[DFT-PBEsol] NbP (P-6m2), +1.5% biaxial strain in the (0001) plane: (0001) out-of-plane strain = -1.121 %
[PBE+D3(BJ)] Janus PtSSe, +0.8% (0001) biaxial strain: (0001) out-of-plane strain = -1.120 %
[DFT-PBEsol] rhombohedral ordered Ga₀.₈In₀.₂N (R3̄m, no. 166), +1% (0001) biaxial strain: (0001) out-of-plane strain = -0.383 %
[DFT-PBE] hexagonal Pd₆GeSi₂ (P6̄, no. 174), +3% (0001) biaxial strain: (0001) out-of-plane strain = -5.066 %
[DFT-PBEsol] trigonal Co₃Ni₄Cu₃ (P3m1, no. 156), -1% (0001) biaxial strain: (0001) out-of-plane strain = 0.627 %
[PBE+D3(BJ)] Nb4S3Se5 (P3m1), -1.5% biaxial strain in the (0001) plane: (0001) out-of-plane strain = 0.568 %
[DFT-PBE] InGaAl2O6 (R3), +1.2% biaxial strain in the (0001) plane: (0001) out-of-plane strain = -0.756 %
[DFT-PBEsol] rhombohedral ordered Hg₀.₅Zn₀.₅Te (R3m, no. 160), +1.2% (0001) biaxial strain: (0001) out-of-plane strain = -0.870 %
[DFT-PBE] Ti3B2Si (P63/mmc), +0.8% biaxial strain in the (0001) plane: (0001) out-of-plane strain = -0.704 %
[DFT-r2SCAN] trigonal ordered ZnS₀.₆₂₅Se₀.₃₇₅ (P3m1, no. 156), -2% (0001) biaxial strain: (0001) out-of-plane strain = 1.217 %
[DFT-PBE] Ge2Sn (P3m1), -1.5% biaxial strain in the (0001) plane: (0001) out-of-plane strain = 0.756 %
[DFT-PBEsol] LiMg7 (P-6m2), -0.5% biaxial strain in the (0001) plane: (0001) out-of-plane strain = 0.241 %
[DFT-PBE] 4H-carborundum, +2.4% (0001) biaxial strain: (0001) out-of-plane strain = -0.426 %
[PBE+D3(BJ)] trigonal TiSn₂S₆ (P3̄m1, no. 164), -1.6% (0001) biaxial strain: (0001) out-of-plane strain = 1.066 %
[DFT-PBEsol] hexagonal Ba₃Sr₃Mn₂N₆ (P6̄, no. 174), +1.5% (0001) biaxial strain: (0001) out-of-plane strain = -1.012 %
[rev-vdW-DF2] hexagonal TiMoS₂Te₂ (P6̄m2, no. 187), +0.5% (0001) biaxial strain: (0001) out-of-plane strain = -0.350 %
[rev-vdW-DF2] h-boron nitride, -1% (0001) biaxial strain: (0001) out-of-plane strain = -0.159 %
[DFT-PBE] trigonal InGaPSb (P3m1, no. 156), +1.6% (0001) biaxial strain: (0001) out-of-plane strain = -0.727 %
[DFT-PBEsol] trigonal ordered ZnS₀.₇₅Se₀.₂₅ (P3m1, no. 156), +0.5% (0001) biaxial strain: (0001) out-of-plane strain = -0.312 %
[DFT-PBE] HfZr4N5 (R-3m), -1% biaxial strain in the (0001) plane: (0001) out-of-plane strain = 0.845 %
[DFT-PBE] alpha-sodium aluminum dioxide, -1.2% (0001) biaxial strain: (0001) out-of-plane strain = 0.364 %
[DFT (LDA)] hexagonal NaMgP (P6₃mc, no. 186), +1.5% (0001) biaxial strain: (0001) out-of-plane strain = -0.517 %
[DFT-PBE] rhombohedral NiAu (R3̄m, no. 166), -1% (0001) biaxial strain: (0001) out-of-plane strain = 0.939 %
[DFT-PBE] trigonal ordered Mg₀.₅Zn₀.₅O (P3m1, no. 156), +0.8% (0001) biaxial strain: (0001) out-of-plane strain = -0.844 %
[DFT-PBE] rhombohedral InGa₂AlO₆ (R3, no. 146), +1% (0001) biaxial strain: (0001) out-of-plane strain = -0.689 %
[DFT-PBEsol] trigonal ordered Na₀.₇₅Li₀.₂₅S (P3̄m1, no. 164), -2.4% (0001) biaxial strain: (0001) out-of-plane strain = 0.824 %
[DFT-PBEsol] hexagonal Ca₂Cd₂AlAs (P6̄, no. 174), +1% (0001) biaxial strain: (0001) out-of-plane strain = -1.005 %
[PBE+D3(BJ)] trigonal ordered WSe₁.₇₅Te₀.₂₅ (P3m1, no. 156), -3.6% (0001) biaxial strain: (0001) out-of-plane strain = 1.462 %
[DFT-PBEsol] HgZnSSe (R3m), +1.5% biaxial strain in the (0001) plane: (0001) out-of-plane strain = -1.184 %
[DFT-PBE] RbNiCl3 (P63/mmc), -2.25% biaxial strain in the (0001) plane: (0001) out-of-plane strain = 0.640 %
[DFT-PBEsol] hexagonal ZrMoP (P6̄2m, no. 189), +1.6% (0001) biaxial strain: (0001) out-of-plane strain = -1.192 %
[DFT-r2SCAN] trigonal In₆P₂As₃Sb (P3m1, no. 156), +1% (0001) biaxial strain: (0001) out-of-plane strain = -0.978 %